| crystal | space group | method | result |
|---|---|---|---|
| SrIr2GaGe | P4/nmm | DFT-r2SCAN | Ge 4s orbital occupancy per atom 1.5; E_F-referenced center of mass of the occupied Ge 4s partial DOS -9.60 eV; Ge 4p orbital occupancy per atom 3.0; E_F-referenced center of mass of the occupied Ge 4p partial DOS -4.05 eV |
| CaPd2F6 | C2/c | DFT-r2SCAN | Pd 4d orbital occupancy per atom 8.4; DOS-weighted average of E − E_VBM over occupied Pd 4d states -1.83 eV; F 2p orbital occupancy per atom 5.6; DOS-weighted average of E − E_VBM over occupied F 2p states -4.81 eV |